DFT results

| Compound | Space group | System | Theory | Remark | Result | lab value |
|---|---|---|---|---|---|---|
| ferroelectric lithium metatantalate | R3c | (11-20) surface plane, film thickness 7.8 Å | DFT-PBE | - | E_vac − E_CBM 3.9 eV | - |
| CoSb3 | Im-3 | neutral Sb vacancy, 32-atom cell, Co-rich | PET-OMat-S (machine-learned potential) | - | formation energy 2.3 eV | - |
| boron nitride | Fmm2 | C substituting for N (CN), (010)-oriented, in-plane biaxial strain of +0.75%, 1 of 12 sites doped | HSE06@PBE | - | calculated widest band gap in the vicinity of the Fermi level 2.010 eV; calculated HOMO-LUMO energy gap ΔEHL 1.405 eV; M_tot per cell 1 μ_B; maximum spin magnetic moment on a single atom 0.180 μ_B | undoped BN (h-BN, P63/mmc): band gap 5.9 eV (approximate) |
| ordered Ga0.4In0.6As | Cm | Ge substituting for In (GeIn) (site 3 of 3), 1/9 substitution | DFT-r2SCAN | - | cell parameter a 7.284 Å; unit cell dimension b 4.202 Å; lattice constant c 17.20 Å; average bond length at the dopant site (4 nearest neighbors) 2.496 Å; change in cell volume per atom -0.435 % | - |
| Ga2AlAs3 | P3m1 | (11-20) surface plane, film thickness 4.1 Å | HSE06@PBE | - | E_vac − E_CBM 3.4 eV | - |
| epsilon-FeSi-type nickel monosilicide | - | neutral Ni-on-Si antisite (NiSi), cell size N_atoms = 32 | DFT-PBEsol | - | density of states within about 0.4 eV of the Fermi energy 0.338 states/eV per atom | - |
| ScInGe2O7 | C2 | - | DFT-PBEsol | - | density 4.952 g/cm^3; mean NN distance 1.818 Å; cell parameter a 6.622 Å; unit cell dimension b 8.773 Å; lattice constant c 4.933 Å; angle β between the conventional lattice vectors a and c 102.6 degrees | - |
| cubic tantalum(IV) carbide | - | (001) surface plane, film thickness 11.1 Å | revPBE | doubtful: it includes the strain energy of another functional's geometry | surface energy 1.5 J/m² | TaC (phase not stated): mean surface energy 1.29 J/m² (1373 K) |
| MgAl2O4 spinel | Fd-3m | - | PBE+D3(BJ) | doubtful: it includes the strain energy of another functional's geometry | ΔHf -3.0 eV per atom | formation enthalpy -2307.8 kJ/mol (spinel) |
| La2ReO5 | P4/n | neutral Li interstitial (Li_i), cell size N_atoms = 32 | DFT-PBEsol | - | maximum host-atom displacement 0.280 Å | - |
| t-zirconium oxide | - | (100) surface plane, film thickness 9.0 Å | DFT (LDA) | - | valence band maximum below the vacuum level 5.5 eV | - |
| Ru2CuAl6 | C2/m | (100) surface plane, film thickness 12.5 Å | WC | - | density of states within about 0.2 eV of the Fermi energy 0.368 states/eV per atom | - |
| Pb2CdSn3Te6 | P4/mmm | neutral Cd-on-Te antisite (next to 1 Cd, 1 Pb and 4 Sn), 24-atom cell, from the pure elements | RPBE | doubtful: it includes the strain energy of another functional's geometry | formation energy 1.3 eV | - |
| BaNaCuO2 | C2/c | - | DFT-PBE | - | compression modulus 45 GPa | - |
| HfZr3N4 | P-6m2 | - | PET-OMAD-S (machine-learned potential) | without LO-TO splitting | maximum zone-center phonon frequency (no LO-TO splitting) 633 cm-1 | - |
| lithium gallium disulfide | P3m1 | (11-20) surface plane, film thickness 7.6 Å | DFT (LDA) | doubtful: it includes the strain energy of another functional's geometry | surface energy 0.4 J/m² | - |
| RuIn3 | P42/mnm | (001) surface, 3.6 Å film | DFT-PBEsol | - | vacuum work function 4.1 eV | - |
| Ta3Nb2Si4C | Imm2 | - | DFT-r2SCAN | - | density of states within about 0.4 eV of the Fermi energy 0.567 states/eV per atom | - |
| GST-124 | R-3m | neutral Ge vacancy (VGe), cell size N_atoms = 28 | DFT-PBE | - | density of states within about 0.4 eV of the Fermi energy 0.456 states/eV per atom | - |
| ordered CuAl0.5Ga0.5O2 | P-3m1 | neutral Cu vacancy (VCu), cell size N_atoms = 32 | DFT-PBE | doubtful | M_tot per cell 0.486 μ_B; maximum spin magnetic moment on a single atom 0.110 μ_B | - |
| SrAl4 | I4/mmm | Ba substituting for Sr (BaSr), 1/5 substitution | LAK | doubtful: it includes the strain energy of another functional's geometry | substitutional energy 0.0 eV | - |
| Ti6BGa2 | P-62m | - | DFT-PBEsol | - | ΔHf -0.5 eV per atom | - |
| Ta2GaC | - | (10-10)-oriented slab, ca. 8 Å thick, in the ordered crystal's own setting, outermost Ga sites occupied by In | DFT-PBE | - | density of states within about 0.2 eV of the Fermi energy 0.556 states/eV per atom | - |
| NiPt | R-3m | (10-10) surface, 4.7 Å film | MEAM (force field) | - | surface energy 1.9 J/m² | - |
| CoNiAl2 | I4/mmm | (100) surface plane, film thickness 10.1 Å | DFT-PBE | - | density of states within about 0.2 eV of the Fermi energy 0.629 states/eV per atom; degree of spin polarisation around EF 0.15 %; maximum spin magnetic moment on a single atom 0.061 μ_B | - |
| sodium yttrium sulfide | R-3m | (11-20) surface plane, film thickness 4.0 Å | DFT-PBE | - | mean NN distance 2.615 Å; separation of the film's two opposite outermost atomic planes 2.176 Å; shortest nearest-neighbor distance 2.566 Å | - |
| metallic silver | - | (0001)-oriented slab, ≈14 Å thick, Ag → Rh substitution at the outermost Ag sites | DFT (LDA) | doubtful | maximum spin magnetic moment on a single atom 0.561 μ_B | - |
| Ga2AlBP4 | Cm | - | DFT-PBEsol | - | cell parameter a 12.20 Å; unit cell dimension b 3.665 Å; lattice constant c 6.455 Å; density 3.511 g/cm^3; mean NN distance 2.166 Å; angle β between the conventional lattice vectors a and c 99.42 degrees | - |
| Ga5AlP3As3 | Pmm2 | neutral As vacancy (VAs) (site 3 of 3), cell size N_atoms = 24 | DFT-PBEsol | - | avg. 1NN radial relaxation around the defect (+ outward, − inward) -0.175 Å; maximum host-atom displacement 1.055 Å | - |
| LiSc3 | Immm | - | DFT-PBEsol | - | density 2.702 g/cm^3; mean NN distance 2.914 Å; cell parameter a 3.410 Å; unit cell dimension b 4.975 Å; lattice constant c 10.28 Å; average nearest-neighbor distance around Sc (CN = 12) 3.201 Å | - |
| zirconium(III) nitride | P6_3/mmc | (10-10) surface plane, film thickness 5.5 Å | PBE+rVV10L | - | density of states within about 0.2 eV of the Fermi energy 0.309 states/eV per atom | - |
| Sr4Hf2ZrSnO12 | P2/m | - | DFT-PBEsol | - | density 6.832 g/cm^3; mean NN distance 2.152 Å; cell parameter a 5.783 Å; unit cell dimension b 5.758 Å; lattice constant c 8.097 Å; angle β between the conventional lattice vectors a and c 90.06 degrees | - |